* CaPd5 in P6/mmm: r2SCAN with spin–orbit coupling (remark: not checked against measurements) spin-summed Fermi surface area 31.1 Å⁻², average Fermi velocity 4.72 ×10⁵ m/s, Fermi-level DOS per atom 0.871 states/(eV atom)
* clean Ir(111), O atom (in ClMoO2; bonded to Mo, and to Ir of the surface; one of 2 alike) of the adsorbed product of the step MoO2Cl2 → MoO2Cl* + Cl*, adsorbed at an areal density of 0.98/nm²: PBEsol ΔSCF on r2SCAN+rVV10 geometries (remark: not checked against measurements; the product may have lower forms) O 1s core-level shift (CLS) from O bound to Mo in gas-phase MoO2Cl2 after conversion to the vacuum scale by adding the adsorbate-free surface's work function -2.52 eV
* gas-phase reaction Li(MeCp) → Li + MeCp: ωB97M-V//PBE0-D3(BJ) (remark: not checked against measurements) DH_298 (bond dissociation enthalpy) 347.4 kJ mol⁻¹, Gibbs free energy of reaction at 298 K and 1 bar 306 kJ mol⁻¹, Gibbs free energy of reaction at 500 K and 1 bar 278 kJ mol⁻¹, Gibbs free energy of reaction at 700 K and 1 bar 250 kJ mol⁻¹
* clean NiSi(010) surface (indexed in Pnma with b as the shortest axis), C atom (bonded to H and 2 C, and to Ni of the surface; one of 2 alike) of intact adsorbed pyridine, adsorbed at an areal density of 0.89/nm²: r2SCAN ΔSCF on r2SCAN+rVV10 geometries (remark: not checked against measurements; the thin slab distorts; the surface is metastable, as it has a lower form) core-level C 1s binding-energy shift (relative to C bonded to H and 2 C in gaseous pyridine, 1.39 and 1.39 Å from its heavy neighbours, after adding the adsorbate-free surface's work function) -1.76 eV, initial-state part of the C 1s shift (relative to C bonded to H and 2 C in gaseous pyridine, 1.39 and 1.39 Å from its heavy neighbours, after adding the adsorbate-free surface's work function) 1.10 eV, final-state (screening) part of the C 1s shift (relative to C bonded to H and 2 C in gaseous pyridine, 1.39 and 1.39 Å from its heavy neighbours, after adding the adsorbate-free surface's work function) -2.86 eV
* non-crystalline In–Ga–Zn oxide with [In]:[Ga]:[Zn] = 2:1:1, O atom (bonded to 2 In and 1 Ga; 3.53 Å from the defect) at interstitial H (charge -1; as a hydroxyl; nearest metals Ga at 2.4 Å, Zn at 2.5 Å, In at 2.6 Å, Zn at 2.7 Å and Ga at 3.1 Å): LAK on r2SCAN geometries (remark: such values missed their lab check; a learned potential made the glass; metals trap two of the electrons, and in HSE06 such forms are almost never as stable as charge +1; includes a lasting rearrangement of the glass) ¹⁷O quadrupole coupling C_Q (eQV_zz/h) 4.51 MHz
* gas-phase dissociative electron attachment e⁻ + TaCl4(NHtBu) → TaCl3(NHtBu) + Cl⁻: PBE0-D3(BJ)//ωB97X-D3(BJ) (remark: not checked against measurements) thermodynamic threshold (T = 0 K) 0.21 eV
* reaction MoH2Cp2* + H* → MoH2(Cp)* + CpH* on Mo(110) precovered with 4.6 H per nm², slab area 1.75 × 10⁻¹⁴ cm² per cell: rev-vdW-DF2 (remark: the barrier may be too low, as DFT didn't follow the whole path; DFT didn't follow the whole path) d(Mo–C) at the transition state for the bond being cleaved 3.04 angstrom, C-H separation at the saddle point for the nascent bond 1.18 angstrom, rigid-slab imaginary frequency at the first-order saddle point, given as a positive number 92 cm-1, Q_ads^TS (Bader, net) -1.35 e, ZPVE correction to the forward barrier height 0.07 eV
* Ru(cyclo[CCHCHCHCH])Cp adsorbed on Ru(10-15): rev-vdW-DF2 (remark: this method missed its lab check) formation energy, ΔE_form, using solid Ru, CH4 gas and H2 gas as references 8.01 eV